First-principles data

(100)-oriented Pd3Cu7 surface (space group C2/m), 19.3 Å film; HSE06 (remark: doubtful: it includes the strain energy of another functional's geometry); surface energy: 1.5 J/m²
Ag2NiGaF8 (space group Cmmm), (010) surface, 3.7 Å film; SevenNet-0 (machine-learned potential); surface energy: 0.1 J/m²
(001)-oriented V10Mn surface (space group C2/m), 14.6 Å film; PBEsol; surface energy: 3.0 J/m²
(001)-oriented Pd8AuIn2 surface (space group Immm), 12.0 Å film; r2SCAN+SOC (remark: doubtful: it includes the strain energy of another functional's geometry); surface energy: 1.5 J/m²
ceria (CeO2), (111) facet, 6.2 Å film; r2SCAN+SOC; surface energy: 0.9 J/m²; vs experimental value: CeO2 (Fm-3m): mean surface energy 0.86 J/m² (surface enthalpy, hydrated surface, averaged over facets, calorimetry on nanoparticles)
LuFe2Si2 (space group I4/mmm), (100) surface, 3.9 Å film; HSE06 (remark: doubtful: it includes the strain energy of another functional's geometry); surface energy: 1.2 J/m²
(110)-oriented Ti4NbRu5 surface (space group P4/mmm), 6.5 Å film; HSE06 (remark: doubtful: it includes the strain energy of another functional's geometry); surface energy: 2.9 J/m²
(100)-oriented HfGe2BiO8 surface (space group I-4m2), 6.8 Å film; LDA (remark: doubtful: it includes the strain energy of another functional's geometry); surface energy: 0.9 J/m²